Q: What does DFT (PBE) give for PbSnSeTe (space group P4/mmm) ((001) biaxial strain, ε = -2%)?
A: The strain energy Es is 10.21 meV atom⁻¹ and the average in-plane stress (tensile positive) is -2.675 GPa.

Q: What does revPBE give for PbSnTi2O6 (space group P4/mmm) (remark: doubtful)?
A: The conduction-band effective mass is 0.68 m_e.

Task: estimate the r2SCAN+D4 result for TlNa2AgO2 (space group I4mm).
Answer: formation energy from the elements -0.9 eV atom⁻¹

Task: estimate the WC result for Sc4InN5 (space group R-3m) ((0001) biaxial strain, ε = +3%).
Answer: computed band gap 0.5 eV